Computed values

TlI-type SnS; LMBJ; conduction-band effective mass: 0.26 m0; vs experiment: SnS (Pnma): electron mass = 0.45 m_e (density-of-states, approximate)